Interstitial Ti in zinc-blende ZnS [F-43m] was studied in r²SCAN (remark: the spin is unsure; a lower state may be missing), where its local magnetic moment on the Ti atom in charge state +1, within its PAW sphere equals 1.96 μB.